Computed values

C2MgMnO6 (01-12) (R-3), terminated by half a layer of O over half a layer of C2O2, half a layer of O and MgMn, from the bulk band edges | r²SCAN+U | ionization energy: 7.19 eV
K3NpO4(OH)2·2H2O (001) (P21/c), terminated by O2H over H, from the bulk band edges | hybrid DFT (HSE06) | ionization energy: 6.83 eV
AgCuIn2Se4 (101) (I-4), terminated by Se over In, Se and In, from the bulk band edges | r²SCAN+rVV10 | ionization energy: 5.34 eV
AsBBa3O3 (0001) (P63/mmc), terminated by half a layer of As over Ba, from the bulk band edges | hybrid DFT (HSE06) | ionization energy: 4.84 eV
Gd2GeO5 (Pnma), (001) surface, ending in O over Gd, from the bulk band edges | hybrid DFT (HSE06) | ionization energy: 6.38 eV
ordered inverse spinel magnesium orthotitanate (100), terminated by half a layer of O over Mg3TiO4, 2 O and 2 Ti, from the bulk band edges | hybrid DFT (HSE06) | ionization energy: 8.01 eV
F6MgSnZn (10-11) (P312), terminated by F over F and Mg, from the bulk band edges | DFT (r2SCAN) | ionization energy: 6.91 eV
rhombohedral lanthanum ferrite (11-20) (R-3c), terminated by 2 O over O, from the bulk band edges | hybrid DFT (HSE06) | ionization energy: 6.53 eV
ZnInGaSe4 (I-4), (110) surface, ending in half a plane of InSe2 over Se, from the bulk band edges | r²SCAN+rVV10 | ionization energy: 6.06 eV
Nb2O6V (110) (P42/mnm), terminated by 3 O over Nb4V2O6, from the bulk band edges | DFT (r2SCAN) | ionization energy: 4.46 eV
C15H15Cl5Cu5N3S3 (010) (Cm), terminated by H over H, CN, C2H2 and Cl, from the bulk band edges | r²SCAN+rVV10 | ionization energy: 3.20 eV
sulfur trioxide (SO3) (P21/c), (100) slab, terminated by half a layer of O over half a layer of S, half a layer of O, half a layer of S, half a layer of O and 2 O, from the bulk band edges | r²SCAN+rVV10 | ionization energy: 9.71 eV
As2Ba (001) (Pc), terminated by BaAs over As, from the bulk band edges | r²SCAN+rVV10 | ionization energy: 4.06 eV
Al10Ba3GeO20 (100) (C2/m), terminated by 2 O over Ba, from the bulk band edges | hybrid DFT (HSE06) | ionization energy: 6.56 eV
Sr6Pt(CN2)2N3 (P21212), (110) surface, ending in 2 Sr over N, C, Sr, N, 2 N, N, Sr, C, N, 2 Sr, Sr, N, Sr, N and 2 N, from the bulk band edges | DFT (r2SCAN) | ionization energy: 2.52 eV
Ba5In2Al2IrO13Cl (P63/mmc), (11-20) surface, ending in 4 O over Ba5In2Al2IrO5Cl, from the bulk band edges | DFT (r2SCAN) | ionization energy: 5.41 eV
OS3Zn4 (100) (P-43m), terminated by half a layer of Zn over 2 S, from the bulk band edges | hybrid DFT (HSE06) | ionization energy: 6.19 eV
rutile-like cobalt dicyanamide (010), terminated by N over 2 C, from the bulk band edges | hybrid DFT (HSE06) | ionization energy: 7.59 eV
SbScTe3 (001) (Pnma), terminated by Te over Sb, from the bulk band edges | r²SCAN+rVV10 | ionization energy: 5.11 eV
Mg3ZnO4 (P-43m), (210) surface, ending in half a plane of Mg over half a plane of O, Mg (out of MgZn) and 2 O, from the bulk band edges | DFT (r2SCAN) | ionization energy: 5.78 eV
BaS4Tm2 (101) (Pnma), terminated by S over S, Tm, S and S, from the bulk band edges | r²SCAN+rVV10 (remark: 4f levels left out) | ionization energy: 6.42 eV
Ga4GeSb2Te (101) (I-42m), terminated by half a layer of Te over Ga, from the bulk band edges | hybrid DFT (HSE06) | ionization energy: 5.02 eV
KP3Si2 (11-1) (C2/c), terminated by Si over 2 P and 2 P, from the bulk band edges | hybrid DFT (HSE06) | ionization energy: 5.35 eV
MoO12Y6 (21-34) (R-3), terminated by MoO12Y6 over MoO12Y6, from the bulk band edges | hybrid DFT (HSE06) | ionization energy: 6.37 eV
Bi2Cu2O2SeTe (100) (P4mm), terminated by BiCuOSe over BiCuOTe, from the bulk band edges | DFT (r2SCAN) | ionization energy: 4.04 eV
C22H34Co2N2O20 (10-1) (P-1), terminated by H over CO and O, from the bulk band edges | hybrid DFT (HSE06) | ionization energy: 6.39 eV
barium nickel fluoride (BaNiF4) (Cmc21), (100) slab, terminated by BaNiF4 over BaNiF4, from the bulk band edges | r²SCAN+U | ionization energy: 6.20 eV
bismuth copper oxyselenide (BiCuOSe) (P4/nmm), (101) slab, terminated by Se over CuO, from the bulk band edges | DFT (r2SCAN) | ionization energy: 5.03 eV
CsSbSe2 (P21/c), (100) surface, ending in CsSe over Se, from the bulk band edges | r²SCAN+rVV10 | ionization energy: 4.20 eV
Hf3O12SnSr4 (001) (P-1), terminated by Sr2O2 over 2 O and 2 Hf, from the bulk band edges | DFT (r2SCAN) | ionization energy: 4.37 eV
Ca2Fe7O11 (001) (C2/m), terminated by half a layer of O over Fe and O, from the bulk band edges | DFT (r2SCAN) | ionization energy: 4.55 eV
Al2SiO4F2 (Pnma), (100) surface, ending in half a plane of O2F4 over 2 Al, from the bulk band edges | hybrid DFT (HSE06) | ionization energy: 11.33 eV